Simulation summary

Crystal; Symmetry; Method; Result
K2Ag2PaSe4; #12; r2SCAN+rVV10; "electron mass (at 6° from c) 2.6 m_e; electron mass (along b) 3.7 m_e; electron mass (at 6° from the normal to the bc plane) 16 m_e"
C17H15FO3S; #2; r2SCAN+rVV10; "electron mass (at 6° from b) 7.7 m_e; electron mass (at 18° from the normal to the ab plane) 29 m_e"
C32H26CoF6N4O6; #2; r2SCAN+rVV10; "electron mass (at 19° from a) 2.0 m_e; electron mass (along [10−1]) 3.8 m_e"
BaSr3Np2N6; C2/m; DFT (r2SCAN); "electron mass (at 2° from the normal to the ab plane) 0.56 m_e; electron mass (along b) 0.61 m_e; electron mass (at 2° from a) 1.4 m_e"
GaPSe4; I-4; r2SCAN+rVV10; "electron mass (in the ab plane) 0.78 m_e; electron mass (along c) 0.55 m_e"
Ni2FeO2(BO3); Pbam; r2SCAN+U; electron mass (along c) 0.79 m_e
TlCuZrSeS2; #63; DFT (r2SCAN); "electron mass (along a) 0.33 m_e; electron mass (along c) 3.2 m_e; electron mass (along b) 10 m_e"
La3CmO4Cl4; #25; DFT (r2SCAN); "electron mass (along a) 0.79 m_e; electron mass (along b) 0.80 m_e; electron mass (along c) 1.4 m_e"